DFT results

crystal	case	method	remark	shortest Si–Co bond [Å]	distance from Si to its farthest bonded Co neighbor [Å]	length of the shortest silicon–silicon bond [Å]	maximum Si–Si bond length [Å]	Si–O(ads) bond length [Å]
bare CoSi2(111), ending in a Si-Co-Si trilayer	surface Si atom (bonded to 3 Co and 3 Si, and to O of the adsorbate; 0.1 Å below the adsorbate-free surface's top heavy atom) beside intact adsorbed HCOOH, coverage 0.91 per nm²	r2SCAN+rVV10	at best metastable, as a reacted form is lower	2.26	2.28	2.57	2.59	1.84